Calculations on tetragonal BaTiO3 (P4mm) (+1.5% biaxial strain in the (001) plane, other dimensions held) with PET-OMAD-S (machine-learned potential) yield a softest optical mode frequency at q = 0 (negative if unstable) of -205.4 cm⁻¹.